Computed values

CaEuH2Cl2 [P4mm] by DFT-HSE06 → calculated minimum vertical gap between the valence and conduction bands 2.60 eV
C$_6$H$_6$N$_2$O$_3$ [P-1, triclinic] by r2SCAN+rVV10 → convex hull distance ΔE$_{hull}$ 199 meV per atom, cohesive energy of the solid 5.02 eV/atom, mass density 1.61 g/cm^3
Al$_3$Au$_2$IrZr$_3$ [P-62m, hexagonal] by DFT-r2SCAN → volume-normalised absorption cross-section of a small spherical particle in water over 400–700 nm 15 μm²/μm³, volume-normalised absorption cross-section of a small spherical particle in water over 700–1350 nm 5.2 μm²/μm³
C$_{11}$H$_{12}$FIN$_4$O$_3$ [P1, triclinic] by r2SCAN+rVV10 → principal EFG component V$_{zz}$ at the I site 117 ×10²¹ V/m², I quadrupolar asymmetry parameter η$_Q$ 0.09, magnitude of the I quadrupole coupling constant 1948 MHz, highest-frequency I NQR line 583 MHz, principal EFG component V$_{zz}$ at the F site 27.6 ×10²¹ V/m², F quadrupolar asymmetry parameter η$_Q$ 0.04
C$_7$H$_{14}$ClNO$_2$ [P2$_1$/m, monoclinic] by r2SCAN+rVV10 → ⟨q$_{Bader}$⟩(C) 0.29 e, ⟨q$_{Bader}$⟩(H) 0.16 e, ⟨q$_{Bader}$⟩(O) -1.23 e, ⟨q$_{Bader}$⟩(N) -1.12 e, ⟨q$_{Bader}$⟩(Cl) -0.76 e
CsCrUO6 [P21/c] by r2SCAN+U → principal EFG component V$_{zz}$ at the Cs site -5.93 ×10²¹ V/m², Cs quadrupolar asymmetry parameter η$_Q$ 0.54, magnitude of the Cs quadrupole coupling constant 0.492 MHz, highest-frequency Cs NQR line 0.102 MHz, principal EFG component V$_{zz}$ at the Cr site 10.6 ×10²¹ V/m², Cr quadrupolar asymmetry parameter η$_Q$ 0.08
Sn$_2$ZnCa$_3$ [Pnma, orthorhombic] by DFT-r2SCAN → DOS at E$_F$ with SOC 0.40 per eV per atom
VTe3 [P21/m] by r2SCAN+rVV10 → principal EFG component V$_{zz}$ at the V site -2.46 ×10²¹ V/m², V quadrupolar asymmetry parameter η$_Q$ 0.12, magnitude of the V quadrupole coupling constant 3.09 MHz, highest-frequency V NQR line 0.661 MHz